Task: estimate the DFT-r2SCAN result for Cu2 Sr1 (C2/m, #12).
Answer: zz component of the Sr electric-field-gradient tensor in its principal axis system 3.38 ×10²¹ V/m², electric field gradient asymmetry η at the strontium nucleus 0.42, size of the Sr NMR quadrupolar coupling CQ 25.0 MHz and highest Sr NQR frequency 4.10 MHz

Task: estimate the r2SCAN+U result for Cr1 Mg1 Mn5 O24 P6 (P1, #1).
Answer: cell volume per atom 12.1 A^3/atom

Q: What does DFT-r2SCAN give for Ga3 Mg9 Sr1 (C2/m, #12)?
A: The zz component of the Sr electric-field-gradient tensor in its principal axis system is -2.59 ×10²¹ V/m², the electric field gradient asymmetry η at the strontium nucleus is 0.15, the size of the Sr NMR quadrupolar coupling CQ is 19.1 MHz and the highest Sr NQR frequency is 3.18 MHz.

Task: estimate the DFT-r2SCAN result for Al6 Sc1 Y2 (P6/mmm, #191).
Answer: real permittivity ε′ at 633 nm 3.3 and imaginary part of the dielectric function at 633 nm 20

Task: estimate the DFT-HSE06 result for F12 Ir1 Sb1 Xe1 (Cc, #9).
Answer: largest absolute integrated magnetization in any Ir atomic sphere 0.91 μ_B and largest absolute integrated magnetization in any F atomic sphere 0.19 μ_B

Task: estimate the DFT-r2SCAN result for Cu4 Hf1 Se4 (I-42m, #121).
Answer: zz component of the Hf electric-field-gradient tensor in its principal axis system -0.47 ×10²¹ V/m², electric field gradient asymmetry η at the hafnium nucleus 0.00, size of the Hf NMR quadrupolar coupling CQ 37.9 MHz, highest Hf NQR frequency 8.13 MHz, zz component of the Se electric-field-gradient tensor in its principal axis system -4.23 ×10²¹ V/m² and electric field gradient asymmetry η at the selenium nucleus 0.20

Q: What does DFT-r2SCAN give for Nb1 Sc2 Zn6 (P6/mmm, #191)?
A: The absorptive part of the interband relative permittivity at 0.5 eV is 25, the absorptive part of the interband relative permittivity at 0.75 eV is 46, the absorptive part of the interband relative permittivity at 1 eV is 36, the absorptive part of the interband relative permittivity at 1.25 eV is 27, the absorptive part of the interband relative permittivity at 1.5 eV is 20 and the absorptive part of the interband relative permittivity at 2 eV is 14.

Task: estimate the r2SCAN+rVV10 result for Ag1 Cl6 Tc1 Tl1 (P-31c, #163).
Answer: effective mass of electrons in the (001) plane 4.3 m0 and electron effective mass along c 9.3 m0